Computed values

## wurtzite GaN in P63mc, Fe on Ga's site next to Sn on Ga's site, in its lowest form at each charge
HSE06 results
remark: not checked against measurements
trace of the relaxation volume tensor for q = +1, E_F at the VBM: 7.6 Å^3
Ω_rel for q = +1 with E_F at the conduction-band minimum: 13.7 Å^3
sensitivity of the defect formation energy to biaxial tensile strain in the (001) plane, charge state +1, electron chemical potential at the VBM: -179 meV/%
minimum ∂E_form/∂ε over orientations, uniaxial tension along [100] with lateral relaxation, charge state +1, Fermi level at E_v: -61 meV/%
maximum strain derivative of the defect formation energy over orientations, uniaxial tension along [100], charge state +1, Fermi level at the VBM: -60 meV/%

## alpha-alumina, Mg_Al-Zn_Al complex, in its lowest form at each charge
HSE06 results
remark: not checked against measurements
relaxation volume of the defect with charge 0: 9.0 Å^3